Simulation summary

Task: estimate the TASK result for CdThBr6 in C2/m.
Answer: direction-averaged hole mass mh (harmonic mean) 1.978 m_e

Task: estimate the rVV10 result for calcium stannate in C2/m.
Answer: frequency of the lowest Γ-point optical mode (negative values denote imaginary frequencies) 50.71 cm⁻¹